formula & space group & case & functional & remark & result \\
\hline
Si$_{5}$C$_{2}$Ge$_{3}$ & R3m & applied [11$\bar{2}$0]–[1$\bar{1}$00] shear of +6.75% & GFN1-xTB (tight binding) & - & computed band gap E$_{g}$ 0.00 eV \\
Mg$_{2}$SnS$_{4}$ & I$\bar{4}$2m & - & PET-MAD-S 1.6+D3(BJ) (machine-learned potential) & - & min. optical phonon freq. at Γ (imag. as negative) 113.6 cm⁻¹ \\
Y2Zr2Se3S3 & Pm & - & MACE-MPA-0 (machine-learned potential) & without LO-TO splitting & highest-frequency Γ mode without LO–TO splitting 293 cm⁻¹ \\
Au3Ni4 & C2/m & no spin & PBEsol & - & electronic DOS in a window of about ±0.4 eV centered on the Fermi energy 1.924 states/eV per atom; E − E(FM start) 11.03 meV per Ni atom \\
NiAg$_{3}$O$_{6}$ & Cmmm & - & PBEsol & without LO-TO splitting & highest-frequency Γ mode without LO–TO splitting 653 cm⁻¹ \\
Ti$_{3}$Ru$_{2}$Ga$_{3}$ & P$\bar{6}$2m & - & r²SCAN & - & formation energy from the elements -0.53 eV per atom \\
elemental chlorine (Cl) & Cmce & under 6 GPa pressure & DD-PBE0 & - & computed direct band gap 4.492 eV \\
SrGaB$_{2}$O$_{6}$ & R$\bar{3}$ & - & PBEsol & - & volumetric mass density 4.051 g cm⁻³; average nearest-neighbor distance 1.547 angstrom; lattice parameter along the a axis 4.850 angstrom; c lattice constant 16.60 angstrom; Ga-site bond length averaged over the 6 nearest neighbours 1.980 angstrom \\
NiPt & Pmma & at 9 GPa & MEAM (force field) & - & average volume per atom 12.6 Å³/atom \\
Pd$_{2}$Ga & I4/mcm & - & PET-MAD-S 1.6 (machine-learned potential) & - & second-order elastic constant C$_{44}$ 31.07 GPa; Poisson's ratio (Voigt–Reuss–Hill average) 0.383; polycrystalline longitudinal elastic wave velocity v$_{l}$ 4.192 km s⁻¹; transverse acoustic velocity v$_{T}$ in polycrystalline form 1.823 km s⁻¹; elastic-constant Debye temperature T$_{D}$ 248.8 K \\
ZrMoSe$_{2}$Te$_{2}$ & P2/m & - & r²SCAN+rVV10 & - & average volume per atom 25.7 Å³/atom \\
InGa$_{4}$Al$_{2}$Sb$_{7}$ & R3m & - & MACE-MPA-0 (machine-learned potential) & - & second-order elastic constant C$_{44}$ 20.51 GPa; Poisson's ratio (Voigt–Reuss–Hill average) 0.288; Vickers hardness predicted by an empirical model 3.588 GPa; polycrystalline longitudinal elastic wave velocity v$_{l}$ 3.986 km s⁻¹; transverse acoustic velocity v$_{T}$ in polycrystalline form 2.175 km s⁻¹; elastic-constant Debye temperature T$_{D}$ 230.6 K \\